First-principles data

compound, space group, functional, "rms displacement at 298 K (Nb, c) [Å]", "rms displacement at 298 K (Nb, perpendicular to c) [Å]", "rms displacement at 298 K (Co, c) [Å]", "rms displacement at 298 K (Co, perpendicular to c) [Å]", "rms displacement at 298 K (Ni, c) [Å]", "rms displacement at 298 K (Ni, perpendicular to c) [Å]"
Nb4CoNi, I422, r2SCAN, 0.069, 0.074, 0.059, 0.075, 0.060, 0.072